Computed values

orthorhombic tantalum pentoxide (Ta₂O₅) in C222₁ / r2SCAN meta-GGA / ΔEf: -3.09 eV/atom [lab value: Ta2O5 (phase not stated): formation enthalpy = -2091.6 kJ/mol (298 K)]
MgGaGeN3 in Cm / r2SCAN meta-GGA / K0: 170 GPa